Q: What does harmonic transition-state theory on RPBE//rev-vdW-DF2 give for H atom transfer from adsorbed CH4 to the Al-terminated Ni2Al3(10-11) surface, leaving CH3*?
A: The log10(kf/s⁻¹) at 200 °C is -1.7, the log10(kf/s⁻¹) at 300 °C is 0.3, the log10(kf/s⁻¹) at 400 °C is 1.7, the 300 °C reverse rate constant per site at unit coverages, log10(k/s⁻¹) is -1.0 and the log10 of the reactive sticking coefficient at 300 °C is -12.5.

Task: estimate the B2GP-PLYP-D3(BJ)//ωB97X-D3(BJ) result for the gas-phase dissociative electron attachment e⁻ + LaCl2(NHtBu) → LaCl(NHtBu)⁻ (rearranged) + Cl (remark: not checked against measurements).
Answer: 0 K thermochemical threshold energy 4.42 eV

Q: What does DFT (r2SCAN) give for oxygen vacancy (V_O) close to the interface between amorphous La2O3 and amorphous HfO2 (3.2 Å into the amorphous HfO2 from interface 1, at a site bonded to 4 Hf, Fermi level at the VBM of amorphous La2O3, against O2 molecules) (remark: one site in one model; the defect moves or rebonds away from this site; not converged with the cell's size; a lower structure may be missing; not checked against measurements)?
A: The E_form(q = +2) is -0.17 eV.

Q: What does r²SCAN+rVV10 give for the band of the symmetric N-H stretch of hydrogen-bonded NH2 bonded to Si (the higher in wavenumber of 2 such; 2 modes per cell) at the reacting site after the step N-MoF5* + N2H4 → N-MoF4(NHNH2)* + HF (earlier: MoF6 binds at N-H and loses F as HF; one surface proton had also moved) on β-Si3N4(0001) with 6.0 NH2 and 6.0 NH per nm² (1.5 nm² cell) (remark: the product may have lower forms)?
A: The hydrogen-bond length from H to F or N is 2.24 Å.

Task: estimate the r²SCAN on r²SCAN+rVV10 geometries result for intact adsorbed CF3COOH on distorted form of the adsorbate-free c-TaN(100) surface (coverage 0.65 per nm²) (remark: the thin slab distorts; the surface is metastable, as it has a lower form).
Answer: Φ (with adsorbate) 3.81 eV

Q: What does rev-vdW-DF2 give for the band of the symmetric Si-C stretch of CH3 bonded to Si (one mode per cell) at the reacting site after the step N-H* + SiMe3(NMe2) → N-SiMe3* + HNMe2 on (NH2 + H)/Si(100)-(2×1) with one pair on every dimer and all pairs oriented alike along the row (1.2 nm² cell) (remark: not checked against measurements; the product may have lower forms)?
A: The infrared intensity per cell for polarization perpendicular to the surface is 5.9 km/mol.

Q: What does transition-state theory on RPBE with r²SCAN+rVV10's prefactor give for Pt/Ag(111) (single adatom, 3% biaxial compression) (remark: not checked against measurements; only a scale, as the barrier is under 3 kT)?
A: The rate constant k_hop(25 °C) per path, easiest direction is 2.2e+11 s⁻¹, the rate constant k_hop(100 °C) per path, easiest direction is 3.2e+11 s⁻¹, the rate constant k_hop(250 °C) per path, easiest direction is 4.8e+11 s⁻¹ and the rate constant k_hop(400 °C) per path, easiest direction is 6.1e+11 s⁻¹.

Task: estimate the ωB97M-V/C-PCM//B3LYP-D4 result for the aqueous cleavage of the Si-H bond of Si(OSiH3)(SiH3)2-H (a cluster model of silicon's native oxide) by F⁻ with NH4⁺ (3 further explicit waters, etchant at 1 mol/L, its parts already together, associative path) (remark: this method missed its lab check; the change with temperature is unreliable).
Answer: log10 of the pseudo-first-order Eyring rate constant per bond in s⁻¹ at 80 °C and 1 mol/L preassociated etchant 0.1

Q: What does r²SCAN ΔSCF give for a-In–Ga–Zn–O with cation ratio In:Ga:Zn = 1:2:1 (defect-free, quenched sample 5) (remark: such values missed their lab check; a learned potential made the glass)?
A: The shift in mean XPS binding energy difference (O 1s − In 3d), referenced to crystalline In2O3 is 0.31 eV, the avg. O 1s − Ga 2p BE separation shift (sample minus β-Ga2O3 crystal) is -0.19 eV and the shift in mean XPS binding energy difference (O 1s − Zn 2p), referenced to crystalline ZnO is -0.27 eV.

Task: estimate the ωB97M-V//r²SCAN+rVV10 result for the reaction Ti(CF3COO)2* + CF3COOH(g) → Ti(CF3COO)3* + H* (on O) at a top Ti atom (originally bonded to 5 O) on clean (101) surface of anatase TiO2 (1.55 nm² cell) (remark: not checked against measurements; a state may be metastable).
Answer: reaction energy of the ligand's uptake -1.16 eV

Q: What does r²SCAN+rVV10 give for one H2 molecule in vitreous MgAl2O4 (at one cell's bottleneck, in a ring of 2 Al, 2 Mg and 4 O atoms, centred 1.86 Å from the nearest atom of the undisturbed glass, closest contact H to O 1.84 Å, at the transition state) (remark: a learned potential made the glass)?
A: The highest harmonic frequency of the guest (host atoms fixed) is 4260 cm^-1, the rigid-host harmonic frequency ω of guest mode 2 (in descending order of frequency) is 1060 cm^-1, the 3rd highest harmonic frequency from the guest-only partial Hessian is 990 cm^-1, the 4th highest harmonic frequency from the guest-only partial Hessian is 830 cm^-1 and the 5th highest harmonic frequency from the guest-only partial Hessian is 490 cm^-1.

Q: What does r²SCAN with semicore states give for an O atom (bonded to 4 Zn at 1.92 to 1.98 Å) in amorphous In-Zn oxide (In:Zn = 1:5) (defect-free, quenched sample 6) (remark: such values missed their lab check; a learned potential made the glass; the sign means little, as η is near 1)?
A: The ¹⁷O quadrupole coupling constant (C_Q) is -2.15 MHz.

Task: estimate the r²SCAN-D4/SMD//B3LYP-D4 result for the aqueous cleavage of the Si-O bond of SiH2(SiH3)-OH (a cluster model of silicon) by acid hydrolysis with H3O⁺ (3 further explicit waters, etchant at 1 mol/L, associative path) (remark: this method missed its lab check; probably too high, as the hydronium must stay beside the bond).
Answer: reactant-complex free energy at 25 °C, referenced to the free reactants 24.3 kJ/mol, Gibbs free energy of the intermediate (adduct) relative to the separated reactants at 25 °C 49.6 kJ/mol and free energy of the product complex with respect to the isolated reactants at 25 °C 27.3 kJ/mol

Q: What does HSE06 on r²SCAN geometries give for an O atom (bonded to 1 In and 3 Zn; 2.28 Å from the defect) at an O vacancy (charge +2; the missing O was bonded to 4 Zn; nearest metals Zn at 1.5 Å, Zn at 1.9 Å, Zn at 2.8 Å, Zn at 2.9 Å and Zn at 3.0 Å) in indium zinc oxide (amorphous, 1 In per 3 Zn) (remark: such values missed their lab check; a learned potential made the glass; includes a lasting rearrangement of the glass; the sign means little, as η is near 1)?
A: The ¹⁷O quadrupole coupling constant (C_Q) is 3.67 MHz.

Q: What does DFT (r2SCAN) give for In2O3 in the Ia-3 structure with 1.56% substitution of In by Sb (4.8×10²⁰ cm⁻³) (periodic array of neutral dopants, site beside 6 O, at the undoped r2SCAN lattice) (remark: not checked against measurements)?
A: The spin-orbit correction to the Fermi energy measured from the conduction band minimum of the undoped host with rigid bands at the same electron density is -0.001 eV.

Q: What does hybrid DFT (HSE06) give for a N interstitial defect in zinc-blende GaAs (F-43m, cubic) (in its lowest form at each charge)?
A: The P_min (q = -1, EF at VBM), lowest principal value of the elastic dipole tensor Pij (P > 0 for expansion) is -1.1 eV, the intermediate principal double-force moment of the defect (elastic dipole, positive = expansive), charge -1, Fermi level at the top of the valence band is 4.1 eV and the largest principal value of the elastic dipole tensor in charge state -1 with the Fermi level at the VBM (positive for lattice expansion) is 11.3 eV.